First-principles data

Within r2SCAN, CdFe4Ta in F-43m, cubic is found to have a calculated band gap of 0.00 eV.
Cl6In2Zr in P-31m, trigonal (under 1.5 GPa) was studied in SCAN0, where its calculated band gap equals 3.52 eV.
AlAu2GaSe4 in I-4, tetragonal was studied in r2SCAN0, where its onset energy of strong light absorption (abs. coeff. 10/μm) equals 2.855 eV, its reflectance at 589 nm equals 26.16 %, its refractive index at 589 nm equals 3.045, its absorption index k at 589 nm equals 0.363, its refractive index at 193 nm equals 2.300 and its absorption index k at 193 nm equals 1.551.
Within MGGAC, zinc aluminate spinel (shear strain of +3% between the [001] and [110] directions) is found to have a calculated Eg (direct) of 4.882 eV.
GeH4 in P212121 was studied in GW (G0W0@HSE06), where its calculated Eg (direct) equals 9.445 eV.
LuSe2Tl in R-3m, rhombohedral was studied in PBEsol, where its formation energy from the elements equals -1.30 eV/atom.
C10H12N2O8S2 in P-1, triclinic (+2% (001) biaxial strain) was studied in HSE06+D3, where its first-shell H bond distance (max.) equals 1.081 Å.
GaNiPdRh in F-43m, cubic was studied in LDA (VWN), where its calculated band gap equals 0.00 eV.
HLuSe in P-6m2, hexagonal was studied in HSE06, where its formation energy from the elements equals -1.53 eV/atom.
CoPt2 in I41/amd (no spin) was studied in r2SCAN (remark: doubtful: two programs disagree under PBEsol), where its energy relative to the ferromagnetically initialized state equals 869.0 meV per Co atom.
In2O3 in Pbcn (+1.2% shear strain between [001] and [010]) was studied in PBEsol, where its calculated Eg (direct) equals 0.891 eV. In the lab, unstrained In2O3 (cubic, Ia-3) shows a band gap of 2.8 eV (direct).
Mn2NbZr in P4/mmm, tetragonal was studied in LDA (remark: doubtful), where its ⟨vF⟩ equals 3.391 10⁵ m/s.
Within PBEsol+DMFT, MnPtTe in R3m (-1.5% uniaxial strain along [1-100], other dimensions held) is found to have a maximum PM-phase persistent d-shell moment of 4.160 μB and a max. instantaneous d moment of 4.221 μB.
Within r2SCAN+D3(BJ), C4H20B4Cl2N2O6 in P-1, triclinic (under 3 GPa) (remark: doubtful) is found to have a harmonic average of the effective mass of holes over crystal directions of 5.357 m0.
Mg3N4PbSr in P-1, triclinic (27% unlike-species pairs, P1 ordering) was studied in B1WC (remark: doubtful: a label or description may not fit the structure that was computed), where its calculated band gap equals 1.57 eV.
Pt3ReSi4Y2 in P-4m2, tetragonal (+1.5% (001) biaxial strain) was studied in r2SCAN, where its DOS near EF (about ±0.2 eV) equals 0.336 states/eV per atom, its strain-induced change in total energy equals 6.044 meV per atom and its mean in-plane normal stress in the tension-positive convention equals 3.786 GPa.
Within LDA (VWN), Mg2HgMnTe4 in P3m1 (remark: not the ground state; doubtful: the gap is so narrow that the bands may be inverted) is found to have a harmonic average of the effective mass of holes over crystal directions of 0.213 m0.
Within rev-vdW-DF2, C10H6Br2AuI4N2 in P-1, triclinic is found to have a calculated band gap of 0.00 eV.
Within HSE06+D3(BJ), NbSe6Sn2 in C2/m, monoclinic (under 0.5 GPa) is found to have a calculated band gap of 0.00 eV.
Within HSE06, AlCaMgTl2 in I-4m2, tetragonal is found to have a calculated band gap of 0.00 eV.
Be6CdHgTe8 in F-43m, cubic was studied in LDA, where its V/N equals 24.1 Å³/atom.
In2LuNi in Cmcm, orthorhombic (+2.4% (001) biaxial strain) was studied in r2SCAN, where its first-shell In bond distance (max.) equals 3.415 Å and its strain component in the direction normal to (001) equals -2.773 %.
Within PBEsol, BaGe2 (barium digermanide) in P-3m1, trigonal is found to have a DOS near EF (about ±0.2 eV) of 0.163 states/eV per atom and a ⟨vF⟩ of 4.413 10⁵ m/s.
Within HSEsol, Pt3Si in C2/m (-1.5% biaxial strain in the (001) plane) is found to have a DOS near EF (about ±0.2 eV) of 0.140 states/eV per atom.